r²SCAN run on W-doped InGaZnO4 (R3m, 11.1% of Ga sites substituted, 1.4×10²¹ cm⁻³), crystal with Ga and Zn in separate layers, periodic array of neutral dopants, at the undoped r2SCAN lattice, site symmetry m, no spin-orbit coupling (remark: not checked against measurements; another form is close in energy, and other methods may prefer it) finished: zone-folding-corrected Fermi velocity ratio v_F(doped)/v_F(undoped band) = 0.97, Bloch character of the unfolded band at the Fermi energy = 94 %, fraction of the band's weight on tungsten at the Fermi surface = 3.6 %, host band weight on the substitution site before doping (at the Fermi surface) = 1.8 %
ωB97M-V//ωB97X-D3(BJ) run on gaseous Sn(dmamp)2, name: bis(1-dimethylamino-2-methyl-2-propoxo)tin finished: change in cation energy upon geometry optimization from the neutral structure = -0.52 eV
r2SCAN on r2SCAN+rVV10 geometries run on anatase TiO2 (100) (bulk I41/amd, free-standing slab, 7 cation layers), bare (remark: not checked against measurements; these methods wrongly put other TiO2 phases below rutile) finished: relative energy E_rel (bulk P42/mnm rutile = 0) = 219.5 meV per cation, bulk transformation energy from rutile (P42/mnm) to the polymorph from which the slab was cut = -42.5 meV per cation
transition-state theory on ωB97M-V//r2SCAN+rVV10 run on amorphous Si3N4 with surface densities of 4.3 NH2 and 4.3 NH per nm², methoxo(methyl)bis(methylcyclopentadienyl)hafnium adsorbed on a full inhibitor layer of acetic acid (bound by AcOH + NH2* → C2H3O2* + NH3; 4.3 per nm²), less one molecule per cell,, 1.16 nm² cell, gas at 10 Pa (remark: not checked against measurements; one patch of a glass that a learned potential made; the slab has a lower form; with estimated vibrations) finished: lg θ_eq for molecular adsorption at 250 °C, with no reactions considered = -4.0
r2SCAN with half a core hole run on amorphous oxide with a metal composition of In:Ga:Zn = 3:1:1, O atom (of a hydroxyl; neighbours Ga at 2.15 Å (which has 5 O), In at 2.16 Å (5 O); H at 0.967 Å; 0.97 Å from the defect) at interstitial H (charge +1; as a hydroxyl; nearest metals Ga at 2.6 Å, In at 2.6 Å, In at 2.6 Å, In at 3.0 Å and Zn at 3.2 Å), 1 eV broadening, energy scale calibrated to ZnO's measured peak (remark: not checked against measurements; a learned potential made the glass) finished: maximum cross-section σ_max of the 1st of 4 O K-edge absorption peaks = 0.87 Mb, O K-edge absorption cross section at the 2nd of 4 peaks = 1.10 Mb, σ_abs at the 3rd of 4 O K-edge peaks = 0.99 Mb, absolute height of the 4th of 4 oxygen K-edge XAS peaks = 0.46 Mb
PBEsol ΔSCF on HSE06+D3(BJ) geometries run on a-Al2O3-coated WSe2 monolayer, O atom (bonded to 3 Al at 1.76 to 1.83 Å; 5.9 Å into the amorphous Al2O3 from the interface) in a stack (remark: atoms' shifts narrowly missed their lab check; one small model of the interface) finished: O 1s XPS peak shift towards higher binding energy from the average position inside the amorphous Al2O3 = 0.51 eV, initial-state component of the oxygen 1s chemical shift from the mean peak position inside the amorphous Al2O3 = 0.44 eV, total minus initial-state O 1s core-level shift (both relative to the mean line inside the amorphous Al2O3) = 0.07 eV
r2SCAN+rVV10 run on amorphous CaMgSi2O6, reaction Mg-O + H2O → Mg-OH + H-O of one molecule with one Mg-O bond, at one 1.97 Å bond picked as typical, with the attacked Mg bonded to 6 O, and the leaving O to 1 Si, 1 Mg and 1 Ca at angles of 101° and 129° to the bond, with the molecule beside it, before it reacts (remark: a learned potential made the glass; other bonds change too) finished: Bader effective charge of the Mg being attacked = 1.69 e, QTAIM charge of the leaving O atom = -1.61 e, Bader charge of the molecule-derived O = -1.38 e, partial charge (Bader) on the transferred H = 0.67 e
r²SCAN run on In-Zn-O in the amorphous phase (In:Zn at. ratio 5:1), O atom (bonded to 3 In at 1.99 to 2.08 Å), defect-free, quenched sample 1 (remark: such values missed their lab check; a learned potential made the glass) finished: ¹⁷O quadrupolar coupling constant C_Q = 5.14 MHz, EFG asymmetry parameter η = 0.53
r2SCAN+rVV10 + harmonic transition-state theory on rescaled rev-vdW-DF2 geometries and vibrations run on outward C diffusion at IrSi(011) (Si-terminated), axes b < a < c, 1.3 C atoms/nm², from its most stable site 2.15 to 4.3 Å deep to that up to 2.15 Å deep (remark: not checked against measurements; a whole plane shifted sideways, so it may depend on the slab's size) finished: log₁₀[k(200 °C)/s⁻¹] = -4.7, log₁₀[k(300 °C)/s⁻¹] = -1.6, log₁₀[k(400 °C)/s⁻¹] = 0.6
PBE0-D3(BJ)//ωB97X-D3(BJ) run on gas-phase addition pathway from MoO2F2 + H2 to Mo(OH)2F2 (remark: not checked against measurements) finished: ΔH of reaction at 298 K = 40.5 kJ mol⁻¹
HSE06-D3//r2SCAN+rVV10 run on SiH(NMe2)3 adsorbed on amorphous Al2O3 with 7.2 F per nm², coverage 0.90 per nm², intact (remark: not checked against measurements; one small patch, and a learned potential made the glass; the surface is metastable, as it has a lower form) finished: adsorption energy (negative if bound) = -1.94 eV
PBE0-D3(BJ)//ωB97X-D3(BJ) run on gas-phase dissociative ionization e⁻ + InMe2(SiMe3) → InMe(SiMe3) + CH3⁺ + 2 e⁻ (remark: not checked against measurements) finished: thermochemical threshold E_th(0 K) = 12.54 eV
optB88-vdW//r2SCAN+rVV10 run on amorphous SiO2 with 4.1×10¹⁴ OH/cm², reaction O-H* + HfCpCl3 → O-HfCl3* + CpH (HfCpCl3 = trichloro(cyclopentadienyl)hafnium), 1.45 nm² cell (remark: not checked against measurements; includes a surface proton's move; one patch of a glass that a learned potential made; the reference surface relaxed to a lower form; the slab has a lower form) finished: reaction energy before product desorption, relative to the separated reactants = -1.39 eV, ΔE, separated reactants → separated products = -0.58 eV, ΔE_des (gaseous product) = 0.82 eV
DD-r2SCAN run on 4H-carborundum, platinum incorporated on the silicon sublattice, in its lowest form at each charge (remark: not checked against measurements) finished: lowest of the three principal elastic dipole components, charge -1, Fermi level pinned to the VBM (positive = lattice dilation) = 9.9 eV, middle eigenvalue of the elastic dipole tensor, charge state -1, E_F at the valence band maximum (positive for lattice expansion) = 9.9 eV, largest principal value of the elastic dipole tensor in charge state -1 with the Fermi level at the VBM (positive for lattice expansion) = 15.1 eV
RPBE ΔSCF on r2SCAN+rVV10 geometries run on (2×2)-O_hcp/Ru(0001) at θ_O = 0.25, surface Ru atom (bonded to H, O and 9 Ru, and to C of the adsorbate; 1.0 Å below the adsorbate-free surface's top heavy atom) beside the adsorbed product of the step RuCp2 → C10H9Ru* + H* (RuCp2 dissociates at a C-H bond of a ring), coverage 0.99 per nm² (remark: its lab check passed, but had no case like this; the product may have lower forms) finished: E_B(Ru 3d5/2) (E_F = 0, calibrated to one experimental line) = 280.22 eV, Ru 3d5/2 binding energy shift relative to the substrate peak = 0.23 eV
LAK on r2SCAN geometries run on amorphous oxide with a metal composition of In:Ga:Zn = 1:3:6, O atom (bonded to 1 Ga and 3 Zn at 1.83 to 2.48 Å), defect-free, quenched sample 1 (remark: such values missed their lab check; a learned potential made the glass) finished: ¹⁷O quadrupolar coupling constant C_Q = 3.49 MHz